DFT results

ScRhSb (Pnma) was studied in DFT (r2SCAN), where its atomic volume equals 19.2 Å³ per atom.

Within DFT (r2SCAN), orthorhombic Sc5Sb4Te (Immm, orthorhombic) is found to have an atomic volume of 25.4 Å³ per atom.

monoclinic BaAs2P (C2/m, monoclinic) was studied in r2SCAN+rVV10, where its atomic volume equals 26.4 Å³ per atom.

Within r2SCAN+rVV10, trigonal AgPt2Se3 (P-3m1, trigonal) is found to have an atomic volume of 20.3 Å³ per atom.

monoclinic Zr2CoAs (P2_1/m, monoclinic) was studied in DFT (r2SCAN), where its atomic volume equals 17.7 Å³ per atom.

Within DFT (r2SCAN), monoclinic Mn6AlGe (C2/m, monoclinic) is found to have an atomic volume of 14.1 Å³ per atom.

Within DFT (r2SCAN), double perovskite La2ZnIrO6 is found to have an atomic volume of 12.6 Å³ per atom.

Within DFT (r2SCAN), monoclinic Ba2YCoO5 (P2_1/c, monoclinic) is found to have an atomic volume of 16.6 Å³ per atom.

triclinic Hf7Nb(P2O7)8 (P1, triclinic) was studied in DFT (r2SCAN), where its atomic volume equals 14.7 Å³ per atom.

monoclinic NaAlTe3 (P2_1/c, monoclinic) was studied in r2SCAN+rVV10, where its atomic volume equals 34.0 Å³ per atom.

Within DFT (LDA), monoclinic TiGeSi (C2/c, monoclinic) is found to have an atomic volume of 14.3 Å³ per atom.

Within r2SCAN+rVV10, orthorhombic SnGe2O6 (Pbcn, orthorhombic) is found to have an atomic volume of 9.9 Å³ per atom.